Computed values

Crystal  Space group  Case  Method  Remark  Highest-frequency Γ mode without LO–TO splitting [cm^-1]
MgZnSe2  R3m  +1.5% biaxial strain in the (0001) plane, other dimensions held  PET-MAD-S 1.6 (machine-learned potential)  without LO-TO splitting  291